DFT results

Mo2Rh3Zn (space group P4/mmm)
functional: r2SCAN
Im ε_inter at ħω = 0.5 eV: 47
Im ε_inter at ħω = 0.75 eV: 40
Im ε_inter at ħω = 1 eV: 40
Im ε_inter at ħω = 1.25 eV: 39
Im ε_inter at ħω = 1.5 eV: 46
Im ε_inter at ħω = 2 eV: 36